DFT results

r2SCAN+rVV10 predicts that AgGa2As (Pm) has a mass per unit volume of 6.74 g/cm³, an energy relative to competing phases of 59 meV per atom, a cohesive energy of the solid of 3.24 eV atom⁻¹ and a density of states at the Fermi level of 0.16 per eV per atom.